DFT results

Ba3TaTi2O9 in P4/mmm, +1% biaxial strain in the (001) plane; r2SCAN; cell parameter a: 4.075 Å; unit-cell parameter c: 12.07 Å; density: 6.898 g/cm3; average nearest-neighbour interatomic distance: 2.162 Å; minimum first-shell distance around Ta: 1.983 Å; maximum distance from Ta to its first-shell neighbors: 2.037 Å
HfZrSi2O8 in C222, -0.5% uniaxial strain parallel to [100]; PBE; min. optical phonon freq. at Γ (imag. as negative): 100.2 1/cm